First-principles data

Pt2Se3 [C2/m], neutral Se self-interstitial (Se_i), 30-atom supercell, Se-rich conditions; PET-OMat-S (machine-learned potential) (remark: doubtful: it includes the strain energy of another functional's geometry); formation energy 2.74 eV
TaW2MoSe8 [P-6m2], neutral vacant Se site (Va_Se) (site 2 of 4), 36-atom supercell, referenced to the pure elements; PET-MAD-S 1.6 (machine-learned potential) (remark: doubtful: it includes the strain energy of another functional's geometry); formation energy 3.46 eV
Pb2CdSSe2 [I4mm], neutral Pb self-interstitial (Pb_i), 30-atom supercell, referenced to the pure elements; PET-OMat-S (machine-learned potential); formation energy 2.46 eV
MgHf3N4 [Pm-3m], neutral vacant Mg site (Va_Mg), 32-atom supercell, referenced to the pure elements; HSE06 (remark: doubtful: it includes the strain energy of another functional's geometry); formation energy 1.62 eV
FeCo2PtN [P4/mmm], neutral antisite Fe on the Pt sublattice (Fe_Pt), 30-atom supercell, referenced to the pure elements; PET-OMat-S (machine-learned potential); formation energy 0.45 eV
Co3Ni7 [C2/m], neutral vacant Ni site (Va_Ni) (site 4 of 4), 30-atom supercell, Ni-rich conditions; HSE06 (remark: doubtful: it includes the strain energy of another functional's geometry); formation energy 1.66 eV
MgIn5Se8 [I-4m2], neutral N interstitial (N_i), 28-atom supercell, referenced to the pure elements; r2SCAN+SOC (remark: doubtful: it includes the strain energy of another functional's geometry); formation energy 2.21 eV
Hf3ZrO8 [P-42m], neutral vacant O site (Va_O) (4-fold site), 24-atom supercell, referenced to the pure elements; HSE06; formation energy 6.26 eV
pyrite-type PtP2 [Pa-3], neutral Pt vacancy, 24-atom cell, P-rich; LDA (remark: doubtful: it includes the strain energy of another functional's geometry); formation energy 4.15 eV
MoCo3 [I4/mmm], neutral antisite Co on the Mo sublattice (Co_Mo), 32-atom supercell, Mo-rich conditions; PBEsol; formation energy 0.78 eV
ZnPVO5 [C2/c], neutral Zn vacancy, 32-atom cell, from the pure elements; SCAN+rVV10 (remark: doubtful: it includes the strain energy of another functional's geometry); formation energy 1.35 eV
Pt4Cu5Ge [P-1], neutral vacant Pt site (Va_Pt) (next to 7 Cu, 2 Ge and 3 Pt), 30-atom supercell, referenced to the pure elements; PET-OMat-S (machine-learned potential); formation energy 1.33 eV